| formula | space group | system | theory | result |
|---|---|---|---|---|
| trigonal Sr₃PtIn₃Sn₂ | P31m | neutral In monovacancy (V_In), 27 atoms/cell | r2SCAN+rVV10 | density of states within about 0.4 eV of the Fermi energy 0.450 states/eV per atom |
| trigonal Ti₄Si₂CN | P-3m1 | - | vdW-DF-cx | density of states within about 0.4 eV of the Fermi energy 0.415 states/eV per atom |
| hexagonal Nb₂CN | P-6m2 | - | DFT-HSE06 | density of states within about 0.4 eV of the Fermi energy 0.393 states/eV per atom |
| BaRh6Ge4 | P-6m2 | - | r2SCAN+SOC | density of states within about 0.4 eV of the Fermi energy 0.403 states/eV per atom |
| rhombohedral Hf₈C₅N₃ | R-3m | - | MS-B86bl | density of states within about 0.4 eV of the Fermi energy 0.198 states/eV per atom |
| tetragonal Fe₂Pd₉Bi | P4/mmm | - | SCAN+rVV10 | density of states within about 0.4 eV of the Fermi energy 0.668 states/eV per atom; spin polarization near the Fermi level -42.59 %; highest spin moment of any atom 3.561 Bohr magnetons |
| Ti₅Al₂C₃ MAX phase | - | Sn substitutional on Ti (Sn_Ti) (site 3 of 3), substitution level 1/20 | DFT-PBEsol | density of states within about 0.4 eV of the Fermi energy 0.358 states/eV per atom |
| tetragonal BaCuS₂ | P4/mmm | - | DFT-r2SCAN | density of states within about 0.4 eV of the Fermi energy 0.327 states/eV per atom; isotropic shear modulus μ (Hill approximation) 28.97 GPa; E_VRH 74.38 GPa; elastic stiffness coefficient c11 119.3 GPa; elastic stiffness coefficient c12 54.53 GPa; elastic stiffness coefficient c13 23.93 GPa |